Simulation summary

According to r2SCAN+rVV10, SnS (021) (space group Cmcm) (top layer S, then Sn, from the bulk band edges) has an electron affinity χ of 4.57 eV. When SnS (Pnma) is measured, the electron affinity is 3.65 eV (single crystal, 300 K, XPS and IPES).